{"formula": "NaCl-type MgO", "case": "(111) film at -1% biaxial strain, space group R-3m, pseudocubic axes a ≤ b ≤ c", "xc": "PBEsol on r²SCAN+rVV10 geometries", "remark": "not checked against measurements", "mean Born effective charge of Mg along a [e]": 1.96, "mean Born effective charge of Mg along b [e]": 1.96, "mean Born effective charge of Mg along c [e]": 1.96, "mean Born effective charge of O along a [e]": -1.96, "mean Born effective charge of O along b [e]": -1.96, "mean Born effective charge of O along c [e]": -1.96}